Calculated properties

Compound, Space group, Method, Remark, ΔHf [eV/atom], experiment
Y4Mg5Ca, P4/mmm, r²SCAN, -, -0.12, -
Ca6Sc2N2Bi3Sb, C2, r²SCAN, -, -1.29, -
PdNiSi, P-62m, MACE-MPA-0 (machine-learned potential), -, -0.51, -
Cr7V, I4/mmm, r²SCAN, doubtful: the reference from which the result counts may be unsound, 0.19, -
kotulskite (PdTe), -, rev-vdW-DF2, -, -0.27, formation enthalpy -9 kcal/mol (298 K)
MnSn2O2Cl2, C2/m, HSE06, not the ground state; doubtful: it includes the strain energy of another functional's geometry, -1.40, -
Sn2Pb2Te3Se, Cm, HSE06, doubtful: it includes the strain energy of another functional's geometry, -0.36, -
AlPd2Pt, I4/mcm, mBEEF, doubtful: it includes the strain energy of another functional's geometry, -0.77, -
MoSc5N6, C2/m, r²SCAN, -, -1.90, -
Fe2Si8As3P5, P1, r²SCAN+rVV10, doubtful: it includes the strain energy of another functional's geometry, -0.21, -
Al4CdSbAs2PSe, Pm, GGA-PBEsol, -, -0.40, -
TlNaO2, I41/amd, WC, doubtful: it includes the strain energy of another functional's geometry, -1.15, -
Al4Au2Sc3, C2/m, MACE-MPA-0 (machine-learned potential), -, -0.64, -
GaTl2Cs3O6, C2/m, SevenNet-0 (machine-learned potential), -, -1.08, -
PtNa2Te2, Cmc21, r²SCAN, -, -0.82, -
Zn3HgS3Se, P3m1, TM, doubtful: it includes the strain energy of another functional's geometry, -0.55, -